Q: What does r²SCAN+rVV10 give for the reaction RuO4 → RuO3* + O* (opening one of the surface's Si-O bonds) on dried amorphous SiO2 surface exposing strained Si sites (free OH density 1.4 nm⁻²) (1.45 nm² cell) (remark: an unconfirmed saddle; one patch of a glass that a learned potential made; the slab has a lower form)?
A: The d_TS(Ru–O) of the bond formed in the reaction is 1.88 angstrom, the d_TS(O–Si) of the bond formed in the reaction is 1.61 angstrom, the d_TS(Ru–O) of the bond cleaved in the reaction is 2.34 angstrom, the d_TS(O–Si) of the bond cleaved in the reaction is 3.04 angstrom and the lower limit on the imaginary-mode wavenumber at the TS is 60 cm⁻¹.

Q: What does r²SCAN+rVV10 give for the reaction Ru(chd)(CO)3 → Ru(chd)(CO)2* + CO (Ru(chd)(CO)3 = tricarbonyl(1,3-cyclohexadiene)ruthenium) on β-Si3N4(0001) with 6.0 OH and 6.0 NH per nm² (1.50 nm² cell) (remark: the slab has a lower form)?
A: The d_TS(Ru–O) of the bond formed in the reaction is 2.67 angstrom, the d_TS(Ru–C) of the bond cleaved in the reaction is 2.65 angstrom, the lower limit on the imaginary-mode wavenumber at the TS is 90 cm⁻¹ and the ΔE_ZPE of the transition state with respect to the isolated reactants is -0.03 eV.

Task: estimate the r²SCAN+rVV10 result for the reaction RuO4 → Ru* + O* + O* + O* + O* (in which further bonds part too) on bare C54-TiSi2(001) (1.57 nm² cell) (remark: other bonds change too; the slab has a lower form).
Answer: d_TS(Ru–O) of the bond cleaved in the reaction 2.40 angstrom, lower limit on the imaginary-mode wavenumber at the TS 202 cm⁻¹ and ΔE_ZPE of the transition state with respect to the isolated reactants 0.07 eV

Q: What does r²SCAN+rVV10 give for the reaction RuCpEt(CO)2 → Ru(C5H5)Et(CO)* + CO (RuCpEt(CO)2 = dicarbonyl(cyclopentadienyl)(ethyl)ruthenium) on hydroxylated monoclinic ZrO2 (-111) surface with a bridging OH density of 4.5 nm⁻² (1.33 nm² cell)?
A: The d_TS(Ru–O) of the bond formed in the reaction is 2.66 angstrom, the d_TS(Ru–C) of the bond cleaved in the reaction is 2.39 angstrom and the lower limit on the imaginary-mode wavenumber at the TS is 140 cm⁻¹.